formula, space group, functional, mean distance from Sb to its 12 nearest neighbours [Å]
orthorhombic La3 Rh3 Sb1 Sn2, "Amm2, no. 38", PBEsol, 3.151